Computed values

Formula, Space group, System, Method, Remark, Result
SiO2 on Si(111), -, Si atom (bonded to 4 Si at 2.33 to 2.37 Å; 3.3 Å from the defect's centre; 7.0 Å into the Si from the interface) at interstitial H (charge +1; 9.0 Å into the Si from the interface) in a stack, HSE06 ΔSCF, atoms' shifts narrowly missed their lab check; one small model of the interface; the frozen core made Si's shifts 12% too large in test molecules, Si 2p core-level binding-energy shift ΔEB from the average peak position inside the pristine silicon 0.49 eV
4H-SiC, P63mc, "C on Si's site next to F on C's site, 4H polytype, charge -1, on the C site with 4 Si at 1.88 to 1.90 Å and the Si site with 4 C at 1.89 to 1.90 Å, atom: Si with 1 F at 1.62 Å and 3 C at 1.83 to 1.86 Å, 1.6 Å from the defect", r2SCAN ΔSCF, such values missed their lab check; the frozen core may make Si's shifts 10 to 20% too large, "Si 2p binding energy shift with respect to the corresponding site in the pristine bulk 0.40 eV; Si 2p XPS chemical shift vs. the mean of all silicon sites in the defect-free crystal 0.38 eV; initial-state term of ΔEB(Si 2p) (defective minus perfect crystal, same site) 0.22 eV; ΔEB(Si 2p) due to final-state effects (vs. the same site in the pristine host) 0.18 eV"
SiO2 on Si3N4, -, Si atom (bonded to 3 N at 1.76 to 2.03 Å; 3.7 Å from the defect's centre; 5.4 Å into the amorphous Si3N4 from the other interface) at an N vacancy (charge -3; 5.8 Å into the amorphous Si3N4 from the interface) in a stack, HSE06 ΔSCF, atoms' shifts narrowly missed their lab check; one small model of the interface; atoms move off their sites; a lower structure may be missing; the frozen core made Si's shifts 12% too large in test molecules, Si 2p chemical shift relative to the same atom in the absence of the defect -3.45 eV
SiO2 on the polar faces of 4H-SiC, -, Si atom (bonded to 3 O at 1.61 to 1.81 Å and 1 Si at 2.59 Å; 2.2 Å from the defect's centre; 2.0 Å into the amorphous SiO2 from the interface at the Si face (0001) of 4H-SiC) at an O vacancy with added 2 H (charge +2; 1.2 Å into the amorphous SiO2 from the interface at the Si face (0001) of 4H-SiC) in a stack, r2SCAN ΔSCF on HSE06 geometries, atoms' shifts narrowly missed their lab check; one small model of the interface; the passivant doesn't stay bonded at the defect; the frozen core made Si's shifts 12% too large in test molecules, Si 2p chemical shift relative to the same atom in the absence of the defect 0.69 eV